Computed values

We ran DFT-r2SCAN on the (0001) surface of hafnium lead boride (Hf5Pb2B8) (R-3m) and found that its specific surface energy is 0.14 J/m².
When PbGe7O16 (P1) is calculated with DFT-r2SCAN, the G-modulus is 19 GPa and the Young's modulus (Y) is 41 GPa.
When silver tantalum sulfide (Ag3Ta4S8) (P63mc) is calculated with DFT-r2SCAN, the V/N is 19.1 A^3/atom.
When K2Y3BO4N2 (R-3m) is calculated with PBEsol, at the ground state's structure, the estimated EC − E_5d(Ce³⁺) is 0.61 eV.
We ran DFT-r2SCAN on intermetallic Sc4Hf3ZrFe16 (P-43m) and found that its V/N is 14.6 A^3/atom.
We ran DFT-r2SCAN on lithium aluminum oxide (Li3AlO2) (P-3m1) and found that its density is 1.91 g/cm^3, its cohesive energy (E_coh) is 4.24 eV per atom and its Fermi-level density of states is 0.124 per eV per atom.
When niobium gallium carbide (Nb8Ga3C7) (R-3m) is calculated with DFT-r2SCAN, the magnetic moment is 0.00 Bohr magnetons per atom.
When Hg10Zn6TcO17(OH) (P1) is calculated with DFT-r2SCAN (remark: the magnetic order is undecided), the magnetic moment is 0.00 Bohr magnetons per atom.
We ran DFT-r2SCAN on strontium aluminum oxide (Sr4Al6O13) (I-43m) and found that its G-modulus is 29 GPa and its Young's modulus (Y) is 80 GPa.
We ran DFT-r2SCAN on a hydrogen interstitial defect (H_i) in intermetallic K4Ba4Pt15 (R3m) (remark: in a cell of 23 atoms) and found that its H–host binding energy for a single guest atom is 0.50 eV and its effective volume of one added hydrogen atom is 2.6 Å³.
When Ca5Zn3Ge4O16 (P-1) is calculated with DFT-r2SCAN, the V/N is 13.3 A^3/atom.
We ran DFT-r2SCAN on Na2NiAl10O17 (R-3m) and found that its magnetic moment is 0.00 Bohr magnetons per atom.
We ran the study of adsorption in BEEF-vdW (on RPBE's structures) on the (1 0 0) surface of alpha-RhBi2 (slab: large) and found that its Bayesian error estimate for the OH adsorption energy (BEEF-vdW) is 0.14 eV, its Bayesian error estimate for the OOH adsorption energy (BEEF-vdW) is 0.26 eV and its BEEF-vdW ensemble standard deviation of E_ads(OH) − E_ads(OOH) is 0.17 eV.
When lead tin sulfide (PbSnS2) (Pm) is calculated with vdW-DF3-opt2, the V/N is 25.1 A^3/atom.
We ran DFT-r2SCAN on actinium silicide (Ac5Si3) (I4/mcm) and found that its magnetic moment is 0.00 Bohr magnetons per atom.
We ran DFT-r2SCAN on Na3Sb3O6(AsO4)2 (P21/c) and found that its V/N is 12.8 A^3/atom.
When Lu7AgGe4O20 (P1) is calculated with DFT-r2SCAN, the theoretical electronic band gap is 0.78 eV.
When the (10-10) surface of intermetallic LaMgPd (P-62m) is calculated with DFT-r2SCAN, the specific surface energy is 0.97 J/m².
When SrCaLaCu2ZnSi3 (P63mc) is calculated with DFT-r2SCAN, the V/N is 21.7 A^3/atom.
When the (10-10) surface of Hf5CuSn3 (P63/mcm) is calculated with DFT-r2SCAN, the specific surface energy is 1.47 J/m².
When indium tantalum oxide (In3TaO7) (P-1) is calculated with DFT-r2SCAN, the G-modulus is 62 GPa and the Young's modulus (Y) is 165 GPa.
When LuMgCu (P-62m) is calculated with DFT-r2SCAN, the magnetic moment is 0.00 Bohr magnetons per atom.
When SbO(SO4)F (P21/c) is calculated with G0W0 with spin-orbit coupling, the theoretical electronic band gap is 6.31 eV.
We ran DFT-HSE06 on Ag2BeGeS4 (Pmn21) and found that its theoretical electronic band gap is 2.12 eV.
We ran DFT-r2SCAN on Zn3In3Al4SnSbN12 (P1) and found that its magnetic moment is 0.00 Bohr magnetons per atom.
We ran r²SCAN+U ΔSCF on SrHf(BO3)2 (R-3) and found that its Eu(II) luminescence Stokes shift is 0.26 eV.
When TiNbO3(PO4) (Pc) is calculated with HSEsol, the formation energy is -2.81 eV per atom.
When Cs2CrO4 (P-3m1) is calculated with r²SCAN+U, the formation energy is -2.07 eV per atom. When Cs2CrO4 (orthorhombic, Pnma) is measured, the formation enthalpy is -1429 kJ/mol.
We ran DFT-r2SCAN on Mg3In2Si3O12 (Pnma) and found that its bulk modulus K is 116 GPa.
We ran DFT-r2SCAN on TiNbCoNiSi2 (Pmc21) and found that its bulk modulus K is 210 GPa.
We ran the study of doping limits (r²SCAN, against HSE06's band edges) on Sm3BiO6 (Ia-3) and found that its p-type pinning level E_pin − E_VBM is 0.53 eV and its n-type doping limit below the conduction band minimum is 1.80 eV.
When a neutral sulfur monovacancy (V_S) in Y8P3S4 (C2/m) is calculated with DFT-r2SCAN, the change in net magnetic moment per vacancy is 0.00 μB.